vacancy-compensated 12.5 cation% Y-doped ZrO2 in the polar Pca21 structure (3.12% of O sites vacant, layer-by-layer dopant filling of adjoining cation planes stacked along a), stress-free, Zr28Y4O62 cell, uniform polarization reversal with the polar and spacer layers swapping roles
functional: r2SCAN+rVV10
remark: the polar phase is strongly distorted
saddle-point volume per cation site: 34.48 Å3
calculated VBM–CBM gap (at the transition state): 3.65 eV

wurtzite AlN with silicon substituted on 6.25% of cation sites and a compensating cation-vacancy concentration of 2.08% of cation sites, stress-free, one quasi-random Al44Si3N48 cell, lowest unconstrained path found for polarization reversal in 48 formula units
functional: r2SCAN+rVV10
saddle-point volume per cation site: 20.92 Å3
c/a (TS): 1.619
calculated VBM–CBM gap (at the transition state): 3.34 eV

polar orthorhombic (Pca21) Hf0.5Zr0.5O2 with Y on 6.25% of the cation sites and compensating vacancies on 1.56% of the O sites, (111) film at -2% biaxial strain, one quasi-random Hf15Zr15Y2O63 cell, lowest unconstrained path found for polarization reversal in 32 formula units
functional: r2SCAN+rVV10
saddle-point volume per cation site: 33.36 Å3
calculated VBM–CBM gap (at the transition state): 3.71 eV

polar orthorhombic (Pca21) Hf0.5Zr0.5O2 with La on 6.25% of the cation sites and compensating vacancies on 1.56% of the O sites, (001) film at 0% biaxial strain, one quasi-random Hf15Zr15La2O63 cell, uniform polarization reversal through the tetragonal structure
functional: r2SCAN+rVV10
remark: the tetragonal structure is distorted
saddle-point volume per cation site: 34.27 Å3
calculated VBM–CBM gap (at the transition state): 4.01 eV

polar orthorhombic (Pca21) HfO2 with Sr on 3.12% of the cation sites and compensating vacancies on 1.56% of the O sites, (111) film at +1% biaxial strain, one quasi-random Hf31SrO63 cell, uniform polarization reversal with the polar and spacer layers swapping roles
functional: r2SCAN+rVV10
remark: another path to the same state is lower
saddle-point volume per cation site: 35.27 Å3
calculated VBM–CBM gap (at the transition state): 4.24 eV

wurtzite Ga0.75Sc0.25N with Lu on 4.17% of the cation sites, stress-free, one quasi-random Ga34Sc12Lu2N48 cell, uniform polarization reversal through the layered hexagonal structure
functional: r2SCAN+rVV10
saddle-point volume per cation site: 23.43 Å3
c/a (TS): 1.330
calculated VBM–CBM gap (at the transition state): 1.90 eV

monoclinic (P21/c) Hf0.5Zr0.5O2 with Si on 6.25% of the cation sites, clamped to the polar phase's (001) plane at -1% biaxial strain, in its own lowest orientation, one quasi-random Hf15Zr15Si2O64 cell
functional: r2SCAN+rVV10
remark: the monoclinic phase is strongly distorted
volume per cation: 34.48 Å3
average in-plane stress (positive = tensile, negative = compressive): -0.5 GPa

Gd- and Nb-codoped o-HfO2 (Pca2₁), Gd at 12.5% and Nb at 12.5% of the cation sublattice, stress-free, one quasi-random Hf24Gd4Nb4O64 cell
functional: r2SCAN+rVV10
volume per cation: 33.77 Å3
mean polar displacement of the anions from their fluorite sites: 0.286 angstrom

vacancy-compensated Mg-doped Hf0.5Zr0.5O2 (monoclinic, P21/c) with 3.12% Mg on cation sites and 1.56% vacancies on O sites, clamped to the polar phase's (111) plane at +1% biaxial strain, in its own lowest orientation, one quasi-random Zr16Hf15MgO63 cell
functional: r2SCAN+rVV10
volume per cation: 33.12 Å3
average in-plane stress (positive = tensile, negative = compressive): -4.9 GPa

polar o-phase of HfO2 (Pca2₁), (001) film at 0% biaxial strain, uniform polarization reversal with oxygen crossing the cation planes, through Pbcm
functional: r2SCAN+rVV10
saddle-point volume per cation site: 32.24 Å3
calculated VBM–CBM gap (at the transition state): 4.99 eV

vacancy-compensated HfO2:Al (space group Pca21, 6.25 at.% Al on a cation basis, 1.56% of O sites empty, dopants filling neighboring cation planes ⊥ c in turn), stress-free, Hf30Al2O63 cell
functional: r2SCAN+rVV10
volume per cation: 32.88 Å3
mean polar displacement of the anions from their fluorite sites: 0.256 angstrom

wurtzite Al0.75Sc0.25N with Mg on 8.33% of the cation sites and Si on 8.33% of the cation sites, stress-free, one quasi-random Al28Sc12Si4Mg4N48 cell
functional: r2SCAN+rVV10
volume per cation: 22.53 Å3
axial ratio: 1.544
mean wurtzite internal parameter u: 0.3927

scandium-doped wurtzite AlN (33.3% of cation sites) with dopants only in alternate basal planes, stress-free, Al32Sc16N48 cell, lowest unconstrained path found for polarization reversal in 48 formula units
functional: r2SCAN+rVV10
saddle-point volume per cation site: 23.65 Å3
c/a (TS): 1.588
calculated VBM–CBM gap (at the transition state): 3.30 eV

wurtzite AlN co-doped with Mg (16.7% of cation sites) and Hf (16.7% of cation sites), (0001) film at -1% biaxial strain, one quasi-random Al32Mg8Hf8N48 cell
functional: r2SCAN+rVV10
volume per cation: 22.59 Å3
axial ratio: 1.587
mean wurtzite internal parameter u: 0.3853
average in-plane stress (positive = tensile, negative = compressive): -3.4 GPa

vacancy-compensated La-doped ZrO2 (monoclinic, P21/c) with 6.25% La on cation sites and 1.56% vacancies on O sites, clamped to the polar phase's (001) plane at -1% biaxial strain, in its own lowest orientation, one quasi-random Zr30La2O63 cell
functional: r2SCAN+rVV10
volume per cation: 34.89 Å3
average in-plane stress (positive = tensile, negative = compressive): -4.7 GPa

polar orthorhombic (Pca21) Hf0.5Zr0.5O2 with Gd on 6.25% of the cation sites and compensating vacancies on 1.56% of the O sites, (001) film at -2% biaxial strain, one quasi-random Hf15Zr15Gd2O63 cell
functional: r2SCAN+rVV10
volume per cation: 33.05 Å3
mean polar displacement of the anions from their fluorite sites: 0.287 angstrom
average in-plane stress (positive = tensile, negative = compressive): -9.6 GPa

sphalerite-structure GaN:(Ca,Si) with 8.33 at.% Ca and 8.33 at.% Si relative to all cations, stress-free, one quasi-random Ga40Ca4Si4N48 cell
functional: r2SCAN+rVV10
volume per cation: 23.08 Å3

cubic zinc-blende Al0.75Sc0.25N with 4.17% of the cations substituted by In, stress-free, one quasi-random Al34Sc12In2N48 cell
functional: r2SCAN+rVV10
volume per cation: 23.00 Å3

Pca2_1 ZrO2:(La,Si) with 12.5% La and 6.25% Si on the cation sublattice and 3.12% charge-compensating V_O on the O sublattice, stress-free, one quasi-random Zr26La4Si2O62 cell
functional: r2SCAN+rVV10
remark: the polar phase is strongly distorted
volume per cation: 35.43 Å3
mean polar displacement of the anions from their fluorite sites: 0.201 angstrom

ZnO:In with compensating cation vacancies, layered hexagonal with the layers fixed flat, cation-site fractions 4.17% In and 2.08% vacant, stress-free, one quasi-random Zn45In2O48 cell
functional: r2SCAN+rVV10
volume per cation: 22.66 Å3
axial ratio: 1.299

wurtzite-structure GaN with 8.33% of its cation sites occupied by B, (0001) film at -2% biaxial strain, one quasi-random Ga44B4N48 cell
functional: r2SCAN+rVV10
volume per cation: 20.89 Å3
axial ratio: 1.680
mean wurtzite internal parameter u: 0.3723
average in-plane stress (positive = tensile, negative = compressive): -10.2 GPa

wurtzite-structure Al0.75Sc0.25N with 4.17% of its cation sites occupied by Gd, stress-free, one quasi-random Al34Sc12Gd2N48 cell, uniform polarization reversal through the layered hexagonal structure
functional: r2SCAN+rVV10
remark: 4f levels left out
saddle-point volume per cation site: 21.95 Å3
c/a (TS): 1.270
calculated VBM–CBM gap (at the transition state): 2.09 eV

layered hexagonal phase of AlN with a lutetium cation fraction of 8.33%, constrained to stay flat, clamped to the wurtzite phase's (0001) plane at -1% biaxial strain, one quasi-random Al44Lu4N48 cell
functional: r2SCAN+rVV10
volume per cation: 19.18 Å3
axial ratio: 1.451
average in-plane stress (positive = tensile, negative = compressive): -39.2 GPa

wurtzite-structure Al0.75Sc0.25N with 12.5% of its cation sites occupied by La, stress-free, one quasi-random Al30Sc12La6N48 cell, uniform polarization reversal through the layered hexagonal structure
functional: r2SCAN+rVV10
saddle-point volume per cation site: 23.96 Å3
c/a (TS): 1.260
calculated VBM–CBM gap (at the transition state): 1.97 eV